First-principles data

compound	space group	system	method	remark	isotropic hyperfine parameter a for ²⁷Al [MHz]	²⁷Al anisotropic hyperfine constant b (A∥ = a + 2b) [MHz]
wurtzite AlN	P6$_3$mc	substitutional Hf impurity at the Al site adjacent to a substitutional Zn impurity at the Al site (Hf$_\text{Al}$–Zn$_\text{Al}$), charge -1, spin 1/2, about Cs symmetry, nucleus: Al with 4 N at 1.87 to 1.91 Å, 3.26 Å from the atom with the most spin	PBEsol on HSE06 geometries	the isotropic part lacks core polarization	44.0	1.54
alpha-Al$_2$O$_3$	-	substitutional Y impurity at the Al site adjacent to a substitutional Y impurity at the Al site (Y$_\text{Al}$–Y$_\text{Al}$), charge -1, spin 1/2, about C1 symmetry, nucleus: Al with 6 O at 1.81 to 1.99 Å, 4.73 Å from the atom with the most spin	PBEsol on HSE06 geometries	the isotropic part lacks core polarization	64.4	1.24